Calculations on the etch step (*O)Si(CH3)3 + HF(g) → *OH + SiF(CH3)3(g) (HF breaking the last Si-O back bond) on (101)-oriented α-cristobalite SiO2 with 4.9 single surface silanol groups per square nanometer (1.63 nm² supercell) with r2SCAN+rVV10 (remark: charges from the smooth valence density) yield a Bader charge QB (reacting O, TS) of -1.57 e, a Bader charge QB (reacting Si, TS) of 2.87 e, a Bader charge QB (reacting F, TS) of -0.83 e and a Bader charge QB (reacting H, TS) of 0.73 e.

With r2SCAN+rVV10, we obtain for the reaction O-H* + Hf(NMe2)4 → O-Hf(NMe2)3* + HNMe2 (Hf(NMe2)4 = tetrakis(dimethylamido)hafnium) at a full inhibitor layer of 1,2,4-triazole (bound by triazole + OH* → C2H2N3* + H2O; 4.2 per nm²) on a-HfO2 slab with 6.7 surface OH per nm² (1.19 nm² surface unit cell) (remark: one patch of a glass that a learned potential made) a qB(reacting O, TS) from Bader charge analysis of -1.32 e, a qB(reacting H, TS) from Bader charge analysis of 0.57 e, a qB(reacting Hf, TS) from Bader charge analysis of 2.41 e and a qB(reacting N, TS) from Bader charge analysis of -1.19 e.

With r2SCAN+rVV10, we obtain for the reaction O-H* + MoCl5 → O-MoCl4* + HCl at a full inhibitor layer of butyltrihydroxysilane (bound by Si(nBu)(OH)3 + OH* → SiC4H11O3* + H2O; 3.6 per nm²), less one molecule per cell, on amorphous Al2O3 with 7.2 OH per nm² (1.11 nm² cell) (remark: an unconfirmed saddle; one patch of a glass that a learned potential made; the reference layer relaxed to a lower form; the slab has a lower form) a qB(reacting O, TS) from Bader charge analysis of -0.92 e, a qB(reacting H, TS) from Bader charge analysis of 0.52 e, a qB(reacting Mo, TS) from Bader charge analysis of 2.22 e and a qB(reacting Cl, TS) from Bader charge analysis of -0.53 e.